Computed values

At the r2SCAN and HSE06 level, BGd3O9W in P63, No. 173 shows a low-frequency dielectric constant of 15.6.